With DD-PBE0 on HSE06 geometries, we obtain for K substituting for Al in wurtzite aluminum nitride (charge -1, spin 1/2, about Cs symmetry, nucleus: Al with 4 N at 1.88 to 1.90 Å, 3.2 Å from the atom with the most spin, mean of 2 alike) (remark: the isotropic part lacks core polarization) a ²⁷Al isotropic hyperfine coupling constant of 1.24 MHz and an axial part b of the aluminum-27 hyperfine interaction (A∥ = A$_{iso}$ + 2b) of 0.53 MHz. Calculations on Ir substituting for Al in α-alumina (R$\bar{3}$c, #167) (charge -3, spin 1/2, about C1 symmetry, nucleus: Al with 3 O at 1.79 to 1.81 Å, 2.34 Å from the atom with the most spin) with HSE06 (remark: this charge is never the stable one; the isotropic part lacks core polarization) yield a ²⁷Al isotropic hyperfine coupling constant of -12.3 MHz and an axial part b of the aluminum-27 hyperfine interaction (A∥ = A$_{iso}$ + 2b) of 0.48 MHz.